Ce2 N6 Np1 U1 (P21/c, #14) | r2SCAN | computed band gap in the semiconducting spin channel 1.63 eV
Ba3 Mn1 S6 Y1 (R-3c, #167) | r2SCAN+rVV10 | computed band gap in the semiconducting spin channel 2.28 eV